crystal & space group & system & theory & EA [eV] \\
\hline
Ga2S3 & Imm2 & (010) surface, ending in GaS over S, from the bulk band edges & DFT (r2SCAN) & 4.4 \\
Be$_2$C (111) surface & Fm$\bar{3}$m & Be termination above C, from the bulk band edges & DFT (r2SCAN) & 1.9 \\